Calculated properties

Compound  Case  Theory  Remark  log10 of the relative uptake rate on Cu(111) versus SiOCH at 150 °C  log10 of the relative uptake rate on Cu(111) versus SiOCH at 250 °C  log10 of the relative uptake rate on Cu(111) versus SiOCH at 350 °C
bare Cu(111) versus methylated amorphous SiO2 (a model of SiOCH), with 2.8 Si-CH3 and 1.4 OH per nm²  initial uptake of bis(cyclopentadienyl)ruthenium after the inhibitor pyridine (100 Pa; a layer with a one-molecule gap in each cell wherever it stays), precursor at 10 Pa  transition-state theory on optB88-vdW//r2SCAN+rVV10 (no better than guessing on published processes)  r2SCAN+rVV10 missed its lab check on sticking probabilities; first steps on ideal surfaces, not a film's selectivity; one patch of a glass that a learned potential made; the slab may have a lower form; this approach missed its lab check on selectivity; uptake on Cu(111) is rough; uptake on SiOCH may be too low  11.2  8.3  6.5